DFT results

compound & space group & case & method & result \\
\hline
Li2UN2 & P-3m1, no. 164 & - & PBEsol+D4 & magnetic moment per atom 0.32 μB per atom \\
Hg2SiTe4 & I-42m & - & TM & electron effective mass 0.11 m₀ \\
HfP2O6F2 & P-3m1 & sheet, 1 layer & MGGAC & valence band maximum below the vacuum level 8.70 eV \\
CaMgY2 & - & (110)-oriented film, thickness ≈ 8 Å, indices referred to the ordered cell, Sr substituted for the outermost Ca & DFT-PBEsol & electron work function 2.90 eV \\
Re2SSeTe2 & P-1, no. 2 & 2D slab, 2-layer slab & HSE06+D3(BJ) & electron effective mass 1.57 m₀ \\
Na2CN2 & C2/m & (010) surface, 14.8 Å film & DFT-r2SCAN & electron affinity χ 1.06 eV \\
RhZn & - & (110)-oriented film, about 10 Å thick, with gold in place of the outermost rhodium & DFT-HSE06 & electron work function 4.89 eV \\
Sc4BiS2 & P21/m, no. 11 & Pb_Bi, sublattice concentration 1/4 & DFT-r2SCAN & DOS within ~0.4 eV of EF 0.575 states/eV per atom \\
FeCoPt5Ni3 & Cm, no. 8 & - & DFT-PBEsol & magnetic moment per atom 0.88 μB per atom \\
ZrNb2MoN4 & P3m1, no. 156 & N_i (q = 0), 32-site supercell & DFT (LDA) & DOS within ~0.4 eV of EF 0.333 states/eV per atom \\
CsKNa2Te2 & P21/m, no. 11 & - & MACE-MPA-0 (machine-learned potential) & E_f -1.02 eV atom⁻¹ \\
PdNiGeSi & Pmc21, no. 26 & - & PET-OMat-S (machine-learned potential) & shear modulus (VRH average) 54.47 GPa; polycrystalline Young's modulus (Hill) 144.6 GPa; Poisson's ratio (Voigt–Reuss–Hill average) 0.328; longitudinal acoustic velocity (polycrystalline average) 5.252 km/s; isotropic aggregate VS 2.659 km/s; elastic-constant Debye temperature TD 365.4 K \\